bare (101) surface of anatase TiO₂, Mo atom (bonded to O and 4 Cl, and to O of the surface) of intact adsorbed MoOCl4, adsorbate coverage of 0.86 per nm² | PBEsol ΔSCF on r2SCAN+rVV10 geometries (remark: not checked against measurements; partly dissociated, with a bond stretched by over 18%; at best metastable, as a reacted form is lower; less sure, as electrons probably drifted into a level that the hole pulls down; less sure for a transition metal in a compound) | Mo 3d5/2 XPS peak shift on the binding-energy scale (zero at Mo bonded to O and 4 Cl in gas-phase MoOCl₄): -1.80 eV